Relaxed structures from a DFT study of Mo on Si's site at the perfect 60° dislocation in Si (Fd-3m)

They can include metastable forms and reference structures, such as a clean host or a free molecule. Learned potentials proposed many of the starting structures, and made any amorphous part.

The defect in the dipole's cell (MoSi575), relaxed in r2SCAN:
576
Lattice="18.2425 -18.9558 -1.0481 21.6862 18.9558 0.6063 0 0 15.3992" pbc="T T T"
Si 17.631 -2.761 -0.057
Si 23.902 -0.386 -0.139
Si 26.069 0.467 -0.127
Si 19.81 -16.204 0.011
Si 22.099 -15.405 0.024
Si 15.48 -3.595 0.009
Si 22.123 -3.552 -0.027
Si 24.336 -2.732 0.003
Si 15.458 -15.423 0.075
Si 15.631 -13.071 0.138
Si 22.269 -13.037 0.073
Si 24.544 -12.275 0.114
Si 17.84 -12.246 0.091
Si 17.893 -9.885 0.109
Si 24.591 -9.881 0.111
Si 20.104 -9.082 0.085
Si 13.499 -6.829 0.146
Si 20.055 -6.717 0.054
Si 26.836 -6.66 0.127
Si 15.642 -5.948 0.089
Si 22.268 -5.919 0.054
Si 11.296 -3.174 0.145
Si 13.538 -9.148 0.175
Si 26.847 -9.084 0.17
Si 29.086 -5.781 0.19
Si 29.06 -3.327 0.157
Si 11.34 -9.887 0.339
Si 10.888 -0.926 0.333
Si 31.483 -2.686 0.358
Si 9.127 -6.139 0.482
Si 31.969 -0.356 0.506
Si 38.762 -0.424 0.518
Si 6.912 -6.781 0.601
Si 9.141 -3.854 0.588
Si 34.324 0.452 0.583
Mo 29.426 0.299 0.68
Si 34.909 2.766 0.74
Si 4.982 -2.748 0.755
Si 30.783 3.824 0.877
Si 33.019 6.76 0.878
Si 5.422 -0.413 0.971
Si 7.7 0.308 1.041
Si 1.12 0.411 0.975
Si 30.804 6.112 0.995
Si 8.395 2.616 1.135
Si 28.813 2.661 1.128
Si 28.6 9.87 1.134
Si 10.841 3.285 1.343
Si 10.841 5.738 1.298
Si 26.467 6.785 1.311
Si 13.087 9.054 1.317
Si 26.411 9.111 1.292
Si 24.302 13.059 1.345
Si 17.682 5.91 1.431
Si 24.315 5.926 1.383
Si 13.095 6.628 1.361
Si 19.894 6.706 1.426
Si 19.839 9.07 1.398
Si 15.342 9.857 1.375
Si 22.051 9.873 1.37
Si 22.094 12.233 1.393
Si 15.385 12.252 1.374
Si 17.657 13.02 1.414
Si 24.45 15.412 1.418
Si 15.628 2.723 1.496
Si 22.33 2.746 1.534
Si 17.838 3.544 1.513
Si 24.486 3.573 1.465
Si 17.813 15.39 1.467
Si 20.101 16.187 1.477
Si 13.978 -0.458 1.676
Si 20.553 -0.413 1.729
Si 16.118 0.387 1.665
Si 22.732 0.405 1.743
Si 18.746 -15.401 1.946
Si 18.763 -3.565 1.883
Si 14.377 -2.808 1.928
Si 20.948 -2.76 1.873
Si 27.376 -0.26 1.86
Si 16.506 -16.236 1.971
Si 18.925 -13.04 2.004
Si 21.165 -12.24 1.999
Si 21.219 -9.872 2.009
Si 16.801 -9.089 2.039
Si 23.457 -9.084 2.027
Si 16.742 -6.737 2.014
Si 23.422 -6.704 1.99
Si 18.927 -5.924 1.97
Si 25.657 -5.889 2.032
Si 12.362 -3.904 2.048
Si 25.554 -3.504 1.96
Si 27.799 -2.622 2.045
Si 14.583 -12.243 2.072
Si 14.617 -9.91 2.098
Si 27.973 -9.928 2.115
Si 30.224 -6.629 2.144
Si 12.433 -6.187 2.123
Si 32.513 -5.888 2.248
Si 10.235 -9.167 2.301
Si 32.623 -3.501 2.294
Si 34.964 -2.756 2.348
Si 10.227 -6.866 2.365
Si 35.435 -0.415 2.438
Si 37.724 0.386 2.45
Si 30.992 0.859 2.45
Si 5.862 -5.962 2.548
Si 8.12 -2.95 2.548
Si 5.932 -3.636 2.648
Si 33.966 3.65 2.698
Si 10.841 -0.894 2.779
Si 31.755 3.04 2.798
Si 34.065 5.973 2.782
Si 2.169 -0.4 2.899
Si 4.462 0.404 2.938
Si 8.561 -0.669 2.962
Si 4.944 2.74 2.996
Si 29.718 6.819 2.961
Si 29.695 9.123 3.027
Si 7.294 3.461 3.062
Si 27.766 3.529 3.142
Si 7.417 5.852 3.095
Si 27.603 5.902 3.155
Si 9.708 6.593 3.2
Si 11.962 9.894 3.224
Si 25.319 9.918 3.208
Si 12.151 2.622 3.324
Si 14.289 5.873 3.307
Si 16.524 6.689 3.343
Si 23.203 6.72 3.304
Si 16.483 9.069 3.309
Si 23.143 9.075 3.286
Si 18.721 9.858 3.322
Si 18.768 12.228 3.335
Si 25.347 12.249 3.252
Si 21.009 13.027 3.328
Si 25.611 2.787 3.393
Si 14.4 3.491 3.384
Si 21.187 3.555 3.436
Si 21.017 5.914 3.355
Si 21.177 15.388 3.39
Si 23.422 16.217 3.37
Si 12.69 0.304 3.504
Si 19.003 2.747 3.458
Si 17.229 -0.422 3.632
Si 19.395 0.4 3.624
Si 23.938 -0.402 3.686
Si 26.104 0.474 3.688
Si 22.112 -3.558 3.82
Si 17.64 -2.765 3.798
Si 24.327 -2.748 3.846
Si 19.811 -16.201 3.861
Si 15.473 -15.424 3.91
Si 22.095 -15.398 3.872
Si 22.269 -13.032 3.922
Si 17.843 -12.248 3.939
Si 20.103 -9.085 3.933
Si 20.052 -6.72 3.9
Si 15.643 -5.952 3.943
Si 22.265 -5.925 3.901
Si 15.492 -3.598 3.853
Si 11.217 -2.996 3.858
Si 15.634 -13.069 3.975
Si 24.543 -12.271 3.961
Si 17.891 -9.888 3.957
Si 24.592 -9.879 3.96
Si 26.848 -9.083 4.021
Si 26.84 -6.659 3.978
Si 29.093 -5.78 4.047
Si 29.087 -3.339 4.002
Si 13.546 -9.172 4.056
Si 13.513 -6.863 4.051
Si 11.34 -9.891 4.198
Si 31.499 -2.631 4.196
Si 32.075 -0.287 4.21
Si 9.134 -6.098 4.317
Si 6.919 -6.759 4.44
Si 9.132 -3.799 4.411
Si 38.77 -0.428 4.364
Si 34.407 0.424 4.358
Si 5.006 -2.748 4.621
Si 34.934 2.747 4.572
Si 33.017 6.76 4.742
Si 1.107 0.415 4.816
Si 30.786 3.835 4.795
Si 5.52 -0.423 4.861
Si 30.798 6.123 4.87
Si 7.868 0.289 4.979
Si 8.428 2.623 4.996
Si 26.467 6.782 5.049
Si 28.601 9.887 4.972
Si 26.414 9.11 5.085
Si 28.708 2.948 5.231
Si 10.857 3.294 5.202
Si 10.848 5.743 5.153
Si 24.314 5.932 5.219
Si 13.1 6.631 5.213
Si 13.09 9.055 5.17
Si 19.838 9.071 5.248
Si 15.345 9.857 5.227
Si 22.051 9.874 5.218
Si 22.095 12.236 5.243
Si 15.389 12.25 5.228
Si 24.305 13.06 5.199
Si 15.617 2.724 5.342
Si 24.473 3.581 5.297
Si 17.679 5.906 5.281
Si 19.892 6.705 5.276
Si 17.661 13.018 5.263
Si 17.819 15.386 5.314
Si 24.464 15.415 5.278
Si 20.102 16.184 5.324
Si 22.322 2.749 5.367
Si 17.833 3.539 5.361
Si 13.846 -0.501 5.499
Si 16.014 0.377 5.499
Si 22.725 0.405 5.55
Si 20.559 -0.415 5.559
Si 18.764 -3.57 5.737
Si 20.947 -2.762 5.723
Si 27.255 -0.329 5.683
Si 16.507 -16.232 5.819
Si 18.749 -15.403 5.799
Si 23.417 -6.709 5.841
Si 18.932 -5.929 5.821
Si 12.291 -3.73 5.812
Si 25.542 -3.515 5.804
Si 14.38 -2.808 5.765
Si 18.926 -13.042 5.855
Si 14.598 -12.268 5.925
Si 21.165 -12.242 5.851
Si 21.217 -9.874 5.859
Si 16.804 -9.092 5.889
Si 23.456 -9.088 5.877
Si 16.748 -6.737 5.864
Si 12.387 -6.055 5.94
Si 25.651 -5.897 5.881
Si 27.789 -2.649 5.869
Si 14.631 -9.942 5.956
Si 27.975 -9.923 5.965
Si 30.231 -6.626 5.995
Si 10.24 -9.135 6.145
Si 32.515 -5.87 6.094
Si 32.633 -3.475 6.128
Si 10.221 -6.834 6.206
Si 34.978 -2.755 6.197
Si 31.381 0.66 6.235
Si 35.456 -0.418 6.273
Si 37.74 0.387 6.299
Si 5.879 -5.958 6.401
Si 8.181 -2.949 6.42
Si 29.102 0.884 6.386
Si 5.975 -3.627 6.511
Si 34.003 3.636 6.536
Si 31.819 2.945 6.627
Si 34.077 5.961 6.631
Si 2.144 -0.398 6.731
Si 4.419 0.415 6.749
Si 4.943 2.744 6.838
Si 29.704 6.87 6.815
Si 8.759 -0.724 6.92
Si 7.293 3.476 6.902
Si 7.416 5.862 6.941
Si 29.698 9.167 6.875
Si 27.572 3.876 7.039
Si 27.506 6.161 7.015
Si 9.708 6.599 7.049
Si 25.336 9.892 7.042
Si 23.21 6.727 7.149
Si 23.147 9.08 7.133
Si 11.965 9.897 7.077
Si 25.364 12.233 7.094
Si 12.155 2.592 7.183
Si 25.56 2.789 7.236
Si 14.399 3.481 7.239
Si 14.288 5.866 7.16
Si 21.024 5.914 7.202
Si 16.523 6.684 7.195
Si 16.482 9.065 7.16
Si 18.72 9.857 7.173
Si 18.766 12.226 7.187
Si 21.006 13.024 7.179
Si 21.169 15.386 7.239
Si 23.407 16.218 7.214
Si 19.006 2.747 7.305
Si 21.192 3.553 7.282
Si 17.225 -0.418 7.448
Si 12.755 0.279 7.429
Si 23.827 -0.405 7.521
Si 19.402 0.399 7.454
Si 25.965 0.441 7.503
Si 17.63 -2.76 7.641
Si 19.818 -16.205 7.714
Si 22.103 -15.405 7.725
Si 15.48 -3.593 7.708
Si 22.108 -3.561 7.67
Si 24.316 -2.742 7.691
Si 15.482 -15.428 7.768
Si 15.639 -13.077 7.835
Si 22.272 -13.036 7.774
Si 24.546 -12.274 7.814
Si 17.845 -12.248 7.79
Si 17.892 -9.889 7.807
Si 24.594 -9.879 7.812
Si 20.102 -9.085 7.784
Si 13.501 -6.824 7.845
Si 20.05 -6.722 7.753
Si 26.843 -6.654 7.827
Si 15.644 -5.946 7.788
Si 22.261 -5.927 7.752
Si 29.093 -3.311 7.847
Si 11.296 -3.17 7.844
Si 13.543 -9.142 7.874
Si 26.85 -9.08 7.871
Si 29.096 -5.765 7.892
Si 11.344 -9.869 8.04
Si 10.887 -0.922 8.033
Si 31.53 -2.631 8.055
Si 9.126 -6.134 8.18
Si 38.772 -0.426 8.228
Si 32.218 -0.32 8.168
Si 34.49 0.403 8.236
Si 6.911 -6.772 8.301
Si 9.141 -3.85 8.287
Si 34.949 2.738 8.426
Si 4.979 -2.749 8.455
Si 30.804 3.854 8.58
Si 33.029 6.782 8.576
Si 5.414 -0.413 8.672
Si 7.694 0.307 8.742
Si 1.126 0.409 8.682
Si 30.816 6.14 8.69
Si 29.044 0.92 8.836
Si 8.393 2.615 8.835
Si 28.595 9.881 8.835
Si 28.642 3.172 8.943
Si 10.842 3.285 9.044
Si 10.842 5.738 8.999
Si 26.429 6.841 8.979
Si 13.089 9.053 9.019
Si 26.394 9.151 8.977
Si 24.305 13.05 9.039
Si 17.687 5.91 9.13
Si 24.298 5.938 9.079
Si 13.097 6.628 9.062
Si 19.899 6.707 9.125
Si 19.842 9.072 9.097
Si 15.344 9.859 9.075
Si 22.054 9.874 9.068
Si 22.094 12.234 9.093
Si 15.388 12.256 9.075
Si 17.661 13.02 9.117
Si 24.448 15.407 9.116
Si 15.633 2.725 9.196
Si 22.308 2.749 9.229
Si 17.844 3.545 9.213
Si 24.455 3.583 9.152
Si 17.82 15.39 9.171
Si 20.105 16.186 9.18
Si 13.982 -0.454 9.378
Si 20.542 -0.413 9.428
Si 27.188 -0.292 9.45
Si 16.124 0.389 9.368
Si 22.715 0.408 9.432
Si 18.753 -15.401 9.648
Si 18.76 -3.566 9.583
Si 25.544 -3.499 9.648
Si 14.38 -2.804 9.629
Si 20.944 -2.76 9.572
Si 16.516 -16.238 9.672
Si 18.928 -13.04 9.705
Si 21.166 -12.239 9.699
Si 21.219 -9.871 9.709
Si 16.799 -9.093 9.737
Si 23.457 -9.082 9.726
Si 16.741 -6.74 9.713
Si 23.42 -6.702 9.689
Si 18.925 -5.926 9.67
Si 25.654 -5.885 9.727
Si 12.364 -3.897 9.748
Si 27.783 -2.609 9.704
Si 14.581 -12.254 9.766
Si 14.615 -9.916 9.795
Si 27.973 -9.927 9.815
Si 30.227 -6.626 9.841
Si 12.437 -6.179 9.823
Si 32.514 -5.881 9.949
Si 10.241 -9.149 10.001
Si 32.627 -3.492 9.989
Si 31.147 0.721 9.985
Si 10.231 -6.851 10.065
Si 34.97 -2.759 10.057
Si 8.12 -2.949 10.248
Si 35.459 -0.425 10.17
Si 37.737 0.383 10.173
Si 5.861 -5.959 10.251
Si 5.931 -3.634 10.349
Si 31.758 2.947 10.449
Si 33.961 3.625 10.363
Si 10.841 -0.892 10.479
Si 34.062 5.956 10.47
Si 2.16 -0.403 10.612
Si 4.455 0.403 10.644
Si 8.561 -0.668 10.662
Si 4.943 2.739 10.7
Si 29.725 6.842 10.662
Si 29.702 9.143 10.727
Si 7.293 3.461 10.763
Si 7.417 5.852 10.796
Si 27.599 3.801 10.914
Si 27.538 6.108 10.885
Si 9.708 6.593 10.9
Si 11.962 9.896 10.924
Si 25.316 9.922 10.918
Si 12.153 2.623 11.024
Si 14.292 5.872 11.007
Si 16.528 6.688 11.043
Si 23.201 6.725 11.01
Si 16.486 9.068 11.008
Si 23.141 9.079 10.989
Si 18.724 9.859 11.024
Si 18.769 12.23 11.04
Si 25.345 12.251 10.956
Si 21.011 13.028 11.032
Si 25.553 2.8 11.094
Si 14.403 3.491 11.085
Si 21.191 3.556 11.146
Si 21.017 5.914 11.059
Si 21.175 15.39 11.097
Si 23.421 16.211 11.073
Si 12.691 0.305 11.204
Si 19.007 2.748 11.164
Si 17.238 -0.419 11.338
Si 19.406 0.403 11.335
Si 23.92 -0.386 11.383
Si 26.081 0.491 11.364
Si 22.113 -3.552 11.519
Si 17.643 -2.762 11.5
Si 24.328 -2.734 11.542
Si 19.805 -16.202 11.567
Si 15.465 -15.428 11.601
Si 22.092 -15.399 11.576
Si 22.267 -13.032 11.623
Si 17.84 -12.249 11.637
Si 20.103 -9.083 11.632
Si 20.053 -6.717 11.6
Si 15.648 -5.947 11.643
Si 22.266 -5.92 11.6
Si 15.495 -3.594 11.554
Si 11.218 -2.993 11.558
Si 15.63 -13.072 11.673
Si 24.541 -12.271 11.661
Si 17.891 -9.888 11.656
Si 24.591 -9.878 11.659
Si 26.846 -9.082 11.719
Si 13.518 -6.856 11.75
Si 26.835 -6.656 11.675
Si 29.083 -5.773 11.736
Si 29.071 -3.323 11.685
Si 13.555 -9.164 11.753
Si 11.35 -9.877 11.893
Si 31.477 -2.65 11.897
Si 9.136 -6.094 12.019
Si 31.978 -0.304 11.955
Si 6.922 -6.754 12.142
Si 9.133 -3.795 12.112
Si 38.747 -0.425 12.098
Si 34.339 0.423 12.057
Si 5.007 -2.749 12.323
Si 34.924 2.739 12.254
Si 33.038 6.777 12.429
Si 1.094 0.414 12.534
Si 30.86 3.84 12.454
Si 5.522 -0.424 12.562
Si 30.828 6.13 12.553
Si 7.869 0.288 12.679
Si 8.429 2.622 12.696
Si 28.603 9.894 12.678
Si 28.705 3.19 12.832
Si 26.445 6.834 12.827
Si 26.405 9.15 12.823
Si 10.857 3.293 12.901
Si 10.848 5.743 12.852
Si 24.31 5.939 12.931
Si 13.1 6.63 12.911
Si 13.09 9.054 12.867
Si 15.345 9.855 12.925
Si 22.052 9.874 12.923
Si 15.388 12.248 12.926
Si 22.096 12.235 12.946
Si 24.307 13.055 12.907
Si 15.619 2.724 13.044
Si 24.476 3.586 13.027
Si 17.68 5.906 12.983
Si 19.894 6.704 12.981
Si 19.839 9.069 12.95
Si 17.658 13.019 12.97
Si 17.81 15.39 13.028
Si 24.466 15.411 12.982
Si 20.094 16.185 13.034
Si 22.327 2.752 13.086
Si 17.835 3.539 13.066
Si 13.848 -0.501 13.199
Si 16.016 0.376 13.201
Si 20.584 -0.407 13.275
Si 22.759 0.414 13.283
Si 18.771 -3.565 13.438
Si 20.956 -2.756 13.427
Si 27.227 -0.301 13.369
Si 16.479 -16.231 13.524
Si 18.731 -15.405 13.501
Si 23.42 -6.701 13.54
Si 18.936 -5.924 13.522
Si 12.291 -3.731 13.512
Si 25.546 -3.496 13.502
Si 14.381 -2.809 13.466
Si 18.919 -13.042 13.555
Si 14.599 -12.262 13.623
Si 21.161 -12.242 13.551
Si 21.217 -9.871 13.559
Si 16.806 -9.088 13.589
Si 23.457 -9.084 13.576
Si 16.752 -6.734 13.565
Si 12.388 -6.056 13.64
Si 25.656 -5.885 13.58
Si 27.795 -2.621 13.562
Si 14.634 -9.938 13.656
Si 27.972 -9.925 13.663
Si 30.221 -6.627 13.687
Si 10.244 -9.138 13.844
Si 32.507 -5.883 13.791
Si 32.611 -3.493 13.826
Si 28.994 1.14 13.825
Si 10.223 -6.836 13.906
Si 34.946 -2.749 13.908
Si 35.336 -0.398 14.012
Si 37.668 0.393 14.023
Si 31.285 0.72 13.973
Si 5.88 -5.958 14.105
Si 8.182 -2.95 14.122
Si 5.977 -3.628 14.212
Si 34.016 3.647 14.213
Si 31.837 2.974 14.337
Si 34.08 5.969 14.326
Si 2.15 -0.398 14.434
Si 4.423 0.415 14.45
Si 4.943 2.745 14.538
Si 29.723 6.861 14.51
Si 8.762 -0.726 14.619
Si 7.293 3.476 14.602
Si 7.415 5.862 14.64
Si 29.705 9.158 14.571
Si 27.54 6.121 14.746
Si 9.707 6.598 14.748
Si 27.666 3.825 14.842
Si 23.148 9.079 14.839
Si 11.961 9.896 14.772
Si 25.334 9.899 14.778
Si 25.364 12.238 14.811
Si 12.154 2.591 14.882
Si 25.61 2.798 14.946
Si 14.397 3.481 14.938
Si 14.286 5.865 14.859
Si 21.025 5.912 14.909
Si 16.521 6.684 14.894
Si 23.211 6.725 14.862
Si 16.481 9.064 14.859
Si 18.719 9.855 14.874
Si 18.766 12.224 14.888
Si 21.005 13.023 14.88
Si 21.17 15.384 14.941
Si 23.408 16.218 14.915
Si 19.008 2.747 15.011
Si 21.194 3.552 14.996
Si 17.229 -0.419 15.149
Si 12.753 0.278 15.127
Si 19.407 0.399 15.159
